Simulation summary

With r2SCAN meta-GGA, we obtain for YAuAl3 (I4mm, #107) a shortest Au–Al bond length of 2.45 Å and a shortest Y–Al bond length of 3.13 Å.
With r2SCAN meta-GGA, we obtain for Zr2CoPt9 (P4/mmm) a shortest Co–Pt bond length of 2.76 Å, a NN Pt–Pt separation of 2.76 Å and a shortest Zr–Pt bond length of 2.80 Å.
Calculations on Sr2AgRuO6 (R3, #146) with r2SCAN meta-GGA yield a shortest Ru–O bond length of 1.88 Å, a shortest Ag–O bond length of 2.17 Å and a shortest Sr–O bond length of 2.44 Å.
Calculations on Sc3TaRh4 (P4/mmm, #123) with r2SCAN meta-GGA yield a shortest Ta–Rh bond length of 2.73 Å and a shortest Sc–Rh bond length of 2.76 Å.
With r2SCAN meta-GGA, we obtain for Sr2CeCu2S5 (C2/m, #12) a shortest Cu–S bond length of 2.31 Å, a shortest Ce–S bond length of 2.71 Å and a shortest Sr–S bond length of 2.96 Å.
With r2SCAN+U, we obtain for LiV2F6 (P42/mnm, #136) a shortest V–F bond length of 1.99 Å and a shortest Li–F bond length of 2.01 Å.
With r2SCAN+rVV10, we obtain for KPu2Br8 (P-1, #2) a shortest Pu–Br bond length of 2.71 Å and a shortest K–Br bond length of 3.29 Å.
With r2SCAN meta-GGA, we obtain for Ba2Au3Sn5 (C2/c) a shortest Au–Sn bond length of 2.74 Å and a shortest Ba–Sn bond length of 3.56 Å.
With r2SCAN meta-GGA, we obtain for Rb2Tl3OsO6 (C2/m, #12) a shortest Os–O bond length of 1.87 Å, a shortest Tl–O bond length of 2.45 Å and a shortest Rb–O bond length of 2.77 Å.
With r2SCAN meta-GGA, we obtain for YIr2Si (I41/amd, #141) a shortest Ir–Si bond length of 2.32 Å and a shortest Y–Ir bond length of 3.04 Å.
With r2SCAN meta-GGA, we obtain for RbK3Cd2Pb2 (Pm) a shortest Cd–Pb bond length of 2.85 Å, a shortest K–Pb bond length of 3.75 Å and a shortest Rb–Pb bond length of 3.82 Å.
With r2SCAN meta-GGA, we obtain for TaVRu2 (P4/mmm) a shortest V–Ru bond length of 2.54 Å and a shortest Ta–Ru bond length of 2.81 Å.
Calculations on Ba3Sn2Sb4 (C2/m, #12) with r2SCAN+rVV10 yield a NN Sb–Sb separation of 2.92 Å, a shortest Sn–Sb bond length of 2.92 Å and a shortest Ba–Sb bond length of 3.54 Å.
With r2SCAN meta-GGA, we obtain for RbKPdH2 (I4mm, #107) a shortest Pd–H bond length of 1.68 Å, a shortest Rb–H bond length of 2.86 Å and a shortest K–H bond length of 2.92 Å.
Calculations on TiTa14Nb (Cmmm, #65) with r2SCAN meta-GGA yield a shortest Ta–Nb bond length of 2.84 Å, a NN Ta–Ta separation of 2.84 Å and a shortest Ti–Ta bond length of 2.86 Å.
Calculations on Ba2LaTe3 (C2/m) with r2SCAN+rVV10 yield a shortest La–Te bond length of 3.28 Å and a shortest Ba–Te bond length of 3.40 Å.